Computed values

With r2SCAN+rVV10, we obtain for NbNi2Te3 (P2_1/m, No. 11) a zz component of the Nb electric-field-gradient tensor in its principal axis system of -3.70 ×10²¹ V/m², an asymmetry parameter of the electric field gradient at Nb of 0.14, a Nb NQCC (absolute value) of 28.6 MHz and a highest zero-field quadrupole resonance frequency of the Nb nuclei of 4.76 MHz.
Calculations on CrNiAs (Pnma, No. 62) with r2SCAN yield a zz component of the Cr electric-field-gradient tensor in its principal axis system of -1.45 ×10²¹ V/m², an asymmetry parameter of the electric field gradient at Cr of 0.15, a Cr NQCC (absolute value) of 5.25 MHz, a highest zero-field quadrupole resonance frequency of the Cr nuclei of 2.63 MHz, a zz component of the Ni electric-field-gradient tensor in its principal axis system of 0.76 ×10²¹ V/m² and an asymmetry parameter of the electric field gradient at Ni of 0.58.
With r2SCAN+rVV10, we obtain for MnCrSe4 (P2/m, No. 10) a zz component of the Mn electric-field-gradient tensor in its principal axis system of 0.36 ×10²¹ V/m², an asymmetry parameter of the electric field gradient at Mn of 0.65, a Mn NQCC (absolute value) of 2.91 MHz, a highest zero-field quadrupole resonance frequency of the Mn nuclei of 0.815 MHz, a zz component of the Cr electric-field-gradient tensor in its principal axis system of -0.23 ×10²¹ V/m² and an asymmetry parameter of the electric field gradient at Cr of 0.62.
With r2SCAN, we obtain for Ba6PtAg2 (P21/c) a zz component of the Ag electric-field-gradient tensor in its principal axis system of -3.73 ×10²¹ V/m² and an asymmetry parameter of the electric field gradient at Ag of 0.83.
With r2SCAN+U, we obtain for Ac2NpO6 (Pnnm) a zz component of the Ac electric-field-gradient tensor in its principal axis system of 25.2 ×10²¹ V/m² and an asymmetry parameter of the electric field gradient at Ac of 0.73.
Calculations on Cs7NaSi8 (Pa-3, No. 205) with r2SCAN yield a zz component of the Na electric-field-gradient tensor in its principal axis system of -2.20 ×10²¹ V/m², an asymmetry parameter of the electric field gradient at Na of 0.00, a Na NQCC (absolute value) of 5.54 MHz and a highest zero-field quadrupole resonance frequency of the Na nuclei of 2.77 MHz.
With r2SCAN+rVV10, we obtain for C10H9ClN2O (P-1, No. 2) a zz component of the O electric-field-gradient tensor in its principal axis system of -12.4 ×10²¹ V/m², an asymmetry parameter of the electric field gradient at O of 0.94, an O NQCC (absolute value) of 7.65 MHz, a highest zero-field quadrupole resonance frequency of the O nuclei of 2.04 MHz, a zz component of the Cl electric-field-gradient tensor in its principal axis system of 34.4 ×10²¹ V/m² and an asymmetry parameter of the electric field gradient at Cl of 0.07.
Calculations on Ti2RuIr (P4/mmm) with r2SCAN yield a zz component of the Ti electric-field-gradient tensor in its principal axis system of 0.55 ×10²¹ V/m², an asymmetry parameter of the electric field gradient at Ti of 0.82, a Ti NQCC (absolute value) of 3.31 MHz, a highest zero-field quadrupole resonance frequency of the Ti nuclei of 0.658 MHz, a zz component of the Ru electric-field-gradient tensor in its principal axis system of 2.10 ×10²¹ V/m² and an asymmetry parameter of the electric field gradient at Ru of 0.00.
With r2SCAN+U, we obtain for TiTa3(PO4)6 (P1, No. 1) a zz component of the Ti electric-field-gradient tensor in its principal axis system of 8.52 ×10²¹ V/m², an asymmetry parameter of the electric field gradient at Ti of 0.16, a Ti NQCC (absolute value) of 50.9 MHz and a highest zero-field quadrupole resonance frequency of the Ti nuclei of 10.9 MHz.
With r2SCAN, we obtain for LaPtCuSn2 (P2_1/m, No. 11) a zz component of the La electric-field-gradient tensor in its principal axis system of 7.12 ×10²¹ V/m², an asymmetry parameter of the electric field gradient at La of 0.02, a La NQCC (absolute value) of 35.5 MHz, a highest zero-field quadrupole resonance frequency of the La nuclei of 7.60 MHz, a zz component of the Cu electric-field-gradient tensor in its principal axis system of -1.71 ×10²¹ V/m² and an asymmetry parameter of the electric field gradient at Cu of 0.20.
With r2SCAN+rVV10, we obtain for vacancy-ordered double perovskite cesium hexabromotellurate a zz component of the Cs electric-field-gradient tensor in its principal axis system of 0.00 ×10²¹ V/m², a zz component of the Te electric-field-gradient tensor in its principal axis system of 0.00 ×10²¹ V/m², a zz component of the Br electric-field-gradient tensor in its principal axis system of 36.8 ×10²¹ V/m², an asymmetry parameter of the electric field gradient at Br of 0.00, a Br NQCC (absolute value) of 275 MHz and a highest zero-field quadrupole resonance frequency of the Br nuclei of 137 MHz.
Calculations on BaYBSe4 (P2_1/m, No. 11) with r2SCAN+rVV10 yield a zz component of the B electric-field-gradient tensor in its principal axis system of -0.29 ×10²¹ V/m², an asymmetry parameter of the electric field gradient at B of 0.75, a B NQCC (absolute value) of 0.281 MHz and a highest zero-field quadrupole resonance frequency of the B nuclei of 0.153 MHz.
With r2SCAN, we obtain for La3CoIn3Ge2 (P-62m, No. 189) a zz component of the La electric-field-gradient tensor in its principal axis system of -3.71 ×10²¹ V/m², an asymmetry parameter of the electric field gradient at La of 0.73, a La NQCC (absolute value) of 18.5 MHz, a highest zero-field quadrupole resonance frequency of the La nuclei of 3.73 MHz, a zz component of the Co electric-field-gradient tensor in its principal axis system of 6.38 ×10²¹ V/m² and an asymmetry parameter of the electric field gradient at Co of 0.00.
Calculations on SrAgAlGe2 (I-4m2, No. 119) with r2SCAN yield a zz component of the Sr electric-field-gradient tensor in its principal axis system of 1.28 ×10²¹ V/m², an asymmetry parameter of the electric field gradient at Sr of 0.00, a Sr NQCC (absolute value) of 9.41 MHz, a highest zero-field quadrupole resonance frequency of the Sr nuclei of 1.57 MHz, a zz component of the Ag electric-field-gradient tensor in its principal axis system of -2.82 ×10²¹ V/m² and an asymmetry parameter of the electric field gradient at Ag of 0.00.
Calculations on Ni6GeSi (P4/mmm, No. 123) with r2SCAN yield a zz component of the Ge electric-field-gradient tensor in its principal axis system of 0.97 ×10²¹ V/m², an asymmetry parameter of the electric field gradient at Ge of 0.00, a Ge NQCC (absolute value) of 4.60 MHz, a highest zero-field quadrupole resonance frequency of the Ge nuclei of 0.767 MHz, a zz component of the Si electric-field-gradient tensor in its principal axis system of -0.34 ×10²¹ V/m² and an asymmetry parameter of the electric field gradient at Si of 0.00.
With r2SCAN, we obtain for Y2RuPd (P4/mmm, No. 123) a zz component of the Y electric-field-gradient tensor in its principal axis system of 2.64 ×10²¹ V/m², an asymmetry parameter of the electric field gradient at Y of 0.40, a zz component of the Ru electric-field-gradient tensor in its principal axis system of -5.60 ×10²¹ V/m², an asymmetry parameter of the electric field gradient at Ru of 0.00, a Ru NQCC (absolute value) of 62.3 MHz and a highest zero-field quadrupole resonance frequency of the Ru nuclei of 18.7 MHz.